Calculated properties

Ga3AlMn4Ge4 (space group I4mm) by DFT-PBEsol -> ΔH_mix relative to MnGaGe (P4/nmm) and MnAlGe (P4/nmm) 0.120 meV atom⁻¹, Poisson's ratio (Hill) 0.298, aggregate compressional wave velocity V_P 5.546 km s⁻¹, polycrystalline shear wave velocity 2.973 km s⁻¹, Debye temperature from elastic constants 406.3 K